Simulation summary

Task: estimate the r2SCAN meta-GGA result for the Au_Zr defect in baddeleyite (zirconium(IV) oxide) (charge +1, atom: O with 1 Au at 1.98 Å and 2 Zr at 2.12 to 2.15 Å, 2.0 Å from the defect).
Answer: Bader charge of O (ground state) -1.03 e and change in the Bader charge of O (from the perfect crystal) 0.27 e

Q: What does r2SCAN+rVV10 give for a N3≡Ga• dangling bond near the SiO₂/GaN polar-face interfaces (0.7 Å into the GaN from interface 1, the Ga face, (0001), of GaN against SiO2, total charge 0, reaction: among the atoms of Ga-H + HF, a step that breaks Ga-O and F-H and forms Ga-F and H-H) (remark: one path at one site in one model; a more direct path may be much lower; the H2 is bound to the site; an end point may not be fully relaxed; the top is that of the reactants' approach, before the bond breaks; more than one step, with one saddle converged; not checked against measurements)?
A: The energy of the transition state relative to the neutral passivated site alone and HF in the gas is -0.09 eV.

Task: estimate the r2SCAN+rVV10 result for a gain peak (mostly the C-H stretch of CH bonded to two C) in the infrared difference spectrum (after less before, reacting groups only, field normal to the surface, 20 cm-1 line width) of the step Si-H* + CoCp2 → Si-C5H5* + CoH(C5H5) on Si(100)-(2×1) with the dangling bond of each dimer atom saturated by H (1.2 nm² surface cell) (remark: not checked against measurements; the product may have lower forms).
Answer: infrared intensity gained (per cell, as that of one line of the same height) 1.5 km/mol

Q: What does DD-PBE0 on HSE06 geometries give for the Hg_Si defect in β-trisilicon tetranitride (charge 0, spin 1, about Cs symmetry, nucleus: Si with 4 N at 1.71 to 1.74 Å, 4.19 Å from the atom with the most spin, mean of 2 alike) (remark: the isotropic part lacks core polarization)?
A: The isotropic ²⁹Si hyperfine coupling a is 12.0 MHz and the axial ²⁹Si hyperfine coupling b (A∥ = a + 2b) is -0.31 MHz.

Q: What does r2SCAN meta-GGA give for Co at the Mo(110)/TaN(0001) coincidence interface with N-terminated WC-type TaN (most stable solute position, Γ = 1/1.05 atoms/nm², 15:14 interface supercell, twisted by 0.4°, TaN lattice strained 1.4% and -0.7%) (remark: an idealized interface, with no sites tried inside the TaN)?
A: The shortest Co-Mo distance from the solute is 2.61 Å, the Bader charge of the Co solute is -0.33 e, the Hirshfeld magnetic moment of the Co solute is 1.80 μB and the Voronoi volume of the Co solute is 15.4 Å³.

Task: estimate the rev-vdW-DF2 result for an ordered monolayer of the phosphonic acid C4H11O3P (R-PO(OH)2 → RPO3H* + H*, R = butyl, H* on a surface anion) on bare tetragonal SrTiO3(001), SrO-ended (2-molecule cell, 2.2 molecules/nm²) (remark: this kind of calculation missed its lab check; protons moved, so the layer isn't quite the equation's product; includes a rearrangement of the surface).
Answer: monolayer thickness (from the uncoated surface's top atom to the molecules', not counting H) 4.4 Å

Q: What does PBEsol on HSE06 geometries give for La on Zr's site next to a vacancy of O in ZrSiO4 [I41/amd] (charge -2, spin 1/2, about Cs symmetry)?
A: The net spin on all the La atoms is 0.12 electrons, the net spin on all the O atoms is 0.23 electrons, the net spin on all the Si atoms is 0.12 electrons and the net spin on all the Zr atoms is 0.53 electrons.

Task: estimate the transition-state theory on RPBE with r2SCAN+rVV10's prefactor result for a single yttrium atom on the (100) face of aluminum (remark: the same calculation in r2SCAN+rVV10 missed its lab check on barriers).
Answer: rate per path of hopping in the easiest direction (25 °C) 120000 s⁻¹, rate per path of hopping in the easiest direction (100 °C) 3.5e+06 s⁻¹, rate per path of hopping in the easiest direction (250 °C) 1.7e+08 s⁻¹ and rate per path of hopping in the easiest direction (400 °C) 1.4e+09 s⁻¹

Task: estimate the r2SCAN meta-GGA result for the P21/c monoclinic phase of ZrO₂ with Ho dopants at 18.8% of cation sites and charge-neutralizing O vacancies at 4.69% of sites (0 GPa, Zr₂₆Ho₆O₆₁ quasirandom supercell, single configuration).
Answer: mean static permittivity (at fixed strain) 19.1, lowest principal static permittivity (at fixed strain) 16.9, middle principal static permittivity (at fixed strain) 19.7 and highest principal static permittivity (at fixed strain) 20.8

Task: estimate the transition-state theory with Eckart tunneling on r2SCAN-D4//ωB97X-D3(BJ) result for the gas-phase protolysis TiClI3 + HCl → TiCl2I2 + HI (remark: the same calculation in ωB97M-V missed its lab check on rates).
Answer: log10 of the rate constant in cm³ molecule⁻¹ s⁻¹ (100 °C, high-pressure limit) -18.6, log10 of the rate constant in cm³ molecule⁻¹ s⁻¹ (200 °C, high-pressure limit) -17.3, log10 of the rate constant in cm³ molecule⁻¹ s⁻¹ (300 °C, high-pressure limit) -16.4 and log10 of the rate constant in cm³ molecule⁻¹ s⁻¹ (400 °C, high-pressure limit) -15.7

Q: What does HSE06 on r2SCAN geometries give for an In atom (bonded to 5 O; 2.47 Å from the defect) at an O vacancy (charge +2; the missing O was bonded to 2 In and 1 Ga; nearest metals Ga at 2.3 Å, In at 2.5 Å, Zn at 2.6 Å, In at 2.9 Å and Zn at 3.2 Å) in amorphous InGaZnO₄ cooled from the melt at 3 K/ps (remark: such values missed their lab check, which had only other elements; a learned potential made the glass; includes a lasting rearrangement of the glass)?
A: The quadrupole coupling C_Q of ¹¹⁵In is 170 MHz.

Task: estimate the r2SCAN+rVV10 result for (0001)-oriented wurtzite Al₀.₆₇Sc₀.₃₃N between short-circuited titanium-terminated TiN(111) electrodes (8 cation planes thick, ordered alloy with zigzag chains of the rarer cation, rock-salt TiN strained to fit the film, abrupt single-domain model, with W in place of the metal of the electrode's first plane at its top interface, at the bottom electrode) (remark: this method missed its lab check; the electrode is strained by up to 5.6%; an electrode reconstructed; includes any change in the interface's bonding).
Answer: change in the electron barrier on polarization switching (pointing away from the electrode minus toward it) -1.03 eV and effective screening length -0.040 Å

Q: What does r2SCAN meta-GGA give for F on O's site next to S on O's site in monoclinic HfO2 [P21/c] (in its lowest form at each charge) (remark: not checked against measurements)?
A: The relaxation volume (charge -1, Fermi level at the valence band top) is 15.5 Å³, the relaxation volume (charge -1, Fermi level at the conduction band bottom) is 14.7 Å³, the slope of the formation energy with tensile biaxial strain in the (001) plane (charge -1, Fermi level at the valence band top) is -151 meV/% and the slope of the formation energy with tensile strain under uniaxial stress along [100] (charge -1, Fermi level at the valence band top) is -160 meV/%.

Q: What does r2SCAN+rVV10 give for the band of the O-H stretch of hydrogen-bonded OH bonded to Si (one mode per cell) at the reacting site after the step O-H* + (O)2MoCl3* → (O)3MoCl2* + HCl (earlier: MoCl5 binds at O-H and loses Cl as HCl, then the grafted group loses Cl as HCl to another O-H) on a-SiO₂ terminated by OH at an areal density of 4.1 nm⁻² (1.5 nm² surface cell) (remark: such values missed their lab check in r2SCAN+rVV10; one small patch, and a learned potential made the glass; the product may have lower forms; rough for a hydrogen-bonded group)?
A: The anharmonic wavenumber (Morse estimate) is 3448 cm-1.

Task: estimate the LAK on r2SCAN geometries result for GaN (P63mc) with Bi on 1.39% of the N sites (6.1×10²⁰ cm⁻³) (periodic array of neutral dopants, at the undoped r2SCAN lattice, no spin-orbit coupling) (remark: not checked against measurements).
Answer: dopant scattering potential for electrons (rms matrix element times cell volume, between states 0.40 Å⁻¹ apart and 0.65 eV from the band edge) 64 eV Å³

Task: estimate the HSE06 on r2SCAN+rVV10 geometries result for Ba,Ta-codoped polar orthorhombic Hf₀.₅Zr₀.₅O₂ (Pca2₁) with 6.25% Ba and 12.5% Ta on the cation sites (zero pressure, single Hf₁₃Zr₁₃Ta₄Ba₂O₆₄ SQS realization, uniform (no nucleation or domain walls) switching via Pbcm with through-plane O displacement past the cations).
Answer: computed band gap (at the transition state) 4.81 eV

Q: What does GGA-PBEsol give for the band of the symmetric Si-C stretch of CH3 bonded to Si (mixed with the Al-N stretch of NH bonded to Al and Si; Si-N stretch of NH bonded to Al and Si; the lower in wavenumber of 2 such; one mode per cell) at the reacting site after the step N-H* + SiMe3(NMe2) → N-SiMe3* + HNMe2 on AlN(10-10) surface with each top-layer Al capped by one NH₂ and each top-layer N by one H (0.9 nm² surface cell) (remark: not checked against measurements; the product may have lower forms; less sure, as it couples to atoms that were held)?
A: The infrared intensity (per cell, field normal to the surface) is 2.7 km/mol.

Q: What does RPBE//rev-vdW-DF2 give for the reaction Cu(CH3CH(CH2)CH3)* + H* → Cu* + CH3CH(CH3)CH3* on Al/Cu-terminated η2-CuAl(001) (axes b < c < a) (remark: this method puts whole depositions too far uphill)?
A: The reaction energy (each species adsorbed separately) is -0.17 eV.

Q: What does G0W0 from r2SCAN + r2SCAN+rVV10 relaxation energies give for the Y_Mg defect in ordered Mg₀.₇₅Cd₀.₂₅Te [P-43m] (atomically ordered alloy) (remark: the carriers may be the host's own; spin-orbit coupling matters here, and is left out; less sure for a partly filled d or f shell; the host's gap may be too narrow; not converged with the cell's size; not checked against measurements)?
A: The transition level above valence band (+1/-1) is 2.86 eV.

Task: estimate the DD-r2SCAN result for Bi on Y's site in cubic Y2O3 [Ia-3] (on the Y site with 6 O neighbours at a mean 2.28 Å, net spin 1 μB at charge -3 and 0 μB at charge -4) (remark: one charge is never the lowest (negative U); it has rearranged away from the named sites; the same atoms are lower as another defect).
Answer: mass-weighted displacement ΔQ between the charge states (-3/-4) 3.29 amu^½ Å and largest displacement of an atom between the charge states (-3/-4) 0.26 Å

Task: estimate the G0W0@ωB97X-D3(BJ)//ωB97X-D3(BJ) result for gaseous FeF2(CO)4 (name: tetracarbonyldifluoroiron) (remark: not checked against measurements; a ground state's spin is unsure).
Answer: binding energy of occupied level 1 (counted from the highest, with levels of like energy grouped) 9.6 eV, binding energy of occupied level 2 (counted from the highest, with levels of like energy grouped) 10.1 eV, binding energy of occupied level 3 (counted from the highest, with levels of like energy grouped) 10.3 eV, binding energy of occupied level 4 (counted from the highest, with levels of like energy grouped) 11.6 eV, binding energy of occupied level 5 (counted from the highest, with levels of like energy grouped) 11.8 eV and binding energy of occupied level 6 (counted from the highest, with levels of like energy grouped) 12.3 eV

Q: What does r2SCAN+rVV10 give for a surface In atom (bonded to 3 P, and to N of the adsorbate; 0.4 Å below the adsorbate-free surface's top heavy atom; one of 2 alike) beside intact adsorbed Hf(NMe2)4 on clean InP(110) (0.68 nm⁻² coverage)?
A: The shortest bond length In-P is 2.51 Å, the longest bond length In-P is 2.56 Å and the bond length In-N (to the adsorbate) is 2.29 Å.

Q: What does CCSD(T)//ωB97X-D3(BJ) give for the gas-phase oxidative addition Co(CO)3 + CH4 → CoH(CH3)(CO)3 (remark: the same calculation in ωB97M-V missed its lab check on activation energies; a large T1 diagnostic; its basis overbinds saddles with such heavy atoms, so the barrier is probably too low)?
A: The activation enthalpy at 298 K (from separated reactants, doublet path) is 53.8 kJ/mol.

Q: What does r2SCAN meta-GGA give for a Ga atom (bonded to 5 O and 1 H; to 5 O without the defect; 2.10 Å from the defect) at an O vacancy with one H 3.9 Å away (charge -1; as H on metal; the missing O was bonded to 1 In, 2 Ga and 1 Zn; the metals nearest to the vacant site are Zn at 1.5 Å, Ga at 1.8 Å, Ga at 2.1 Å, Zn at 2.6 Å and In at 3.6 Å) in amorphous In-Ga-Zn-O (In:Ga:Zn = 2:3:1) (remark: such values missed their lab check; a learned potential made the glass; metals trap two of the electrons, and in HSE06 such forms are almost never as stable as charge +1)?
A: The quadrupole coupling C_Q of ⁷¹Ga is 21.0 MHz and the field-gradient asymmetry η is 0.39.

Task: estimate the HSE06 hybrid DFT result for the As_Ga defect in β-gallium sesquioxide [C2/m] (4-coordinate Ga site, mean Ga–O bond length 1.84 Å, spin-only moments 0 μB (charge +2) and 1 μB (charge +1)) (remark: one charge is never the lowest (negative U)).
Answer: transition level above valence band (+2/+1) 3.62 eV and transition level below conduction band (+2/+1) 0.59 eV

Task: estimate the RPBE on rescaled r2SCAN geometries result for interstitial C paired with Si substituting for Cu in copper dialuminide [I4/mcm] (θ phase, supercell of 96 sites, pair separation 5.62 Å, no common host neighbour, C coordinated by 4 Al) (remark: not checked against measurements; the lone Si has another site of nearly the same energy; may not be converged with the k-mesh).
Answer: binding energy (positive if they attract) -0.016 eV

Q: What does HSE06 hybrid DFT give for B on Mg's site next to Sc on Mg's site in MgO [Fm-3m] (charge -1, spin 1/2, about Cs symmetry, nucleus: B with 1 O at 1.37 Å, 2 Mg at 2.33 Å and 1 Sc at 2.38 Å, part of the defect and with the most spin) (remark: in a test radical the isotropic part was over 25% off the all-electron value)?
A: The isotropic ¹¹B hyperfine coupling a is 247 MHz and the axial ¹¹B hyperfine coupling b (A∥ = a + 2b) is 37.2 MHz.

Task: estimate the harmonic transition-state theory on RPBE//rev-vdW-DF2 result for the reaction H2* + Cl* → HCl* + H* on Ru/Si-terminated CsCl-type RuSi(110) precovered with 8.2 Cl per nm² (0.97 nm² cell) (remark: the layer rearranges into a higher form than its reference, and a lower one may exist; the surface itself rearranges; the layer has a lower arrangement that the search missed; the search may have missed a lower arrangement of the layer).
Answer: log10 of the forward rate constant in s⁻¹ (200 °C, per site at unit coverages) 2.8, log10 of the forward rate constant in s⁻¹ (300 °C, per site at unit coverages) 4.5 and log10 of the forward rate constant in s⁻¹ (400 °C, per site at unit coverages) 5.8

Task: estimate the RPBE on r2SCAN geometries result for interstitial osmium diffusion in hafnium diboride [P6/mmm] (remark: not checked against measurements; may not be converged with the cell's size).
Answer: solution energy at the highest saddle (against bulk Os) 13.22 eV

Task: estimate the rev-vdW-DF2//r2SCAN+rVV10 result for the reaction Sn(SCH3)* + 3 F* → Sn vacancy + SnF3(SCH3)(g) at a top Sn atom (originally bonded to 5 O and 1 F) on fluorine-terminated rutile SnO₂(110) at 9.3 F nm⁻² (1.29 nm² supercell) (remark: not checked against measurements; a structure isn't fully relaxed; its electronic state is in doubt; sensitive to the slab's thickness).
Answer: desorption energy of the etch product 4.61 eV

Task: estimate the HSE06 hybrid DFT result for the La_Al-Zr_Al complex in alpha-aluminum(III) oxide [R-3c] (charge -1, spin 1, about C1 symmetry, nucleus: O with 2 Al at 1.73 to 1.82 Å, 1 Zr at 2.09 Å and 1 La at 2.40 Å, 2.09 Å from the atom with the most spin).
Answer: net p spin on the atom (in its PAW sphere) 0.006 electrons

Q: What does optB86b-vdW on r2SCAN geometries give for osmium diffusion via vacancies in titanium diboride [P6/mmm] (substitutional on the Ti site, paired with V_Ti) (remark: not checked against measurements; may not be converged with the cell's size)?
A: The solute-vacancy binding energy (positive if they attract) is 0.90 eV.